Calculations on La/V co-substituted anatase TiO₂ with 1 La and 1 V on the Ti sublattice per 8 f.u. (configuration: lowest energy found, stress: zero, space group: Cm, axes: ideal anatase with a ≤ b) with PBEsol on r²SCAN+rVV10 geometries (remark: not checked against measurements; functionals give different space groups) yield a mean Born effective charge of V along a of 3.72 e, a mean Born effective charge of V along b of 5.66 e, a mean Born effective charge of V along c of 4.97 e, a mean Born effective charge of O along a of -2.97 e, a mean Born effective charge of O along b of -3.00 e and a mean Born effective charge of O along c of -2.50 e.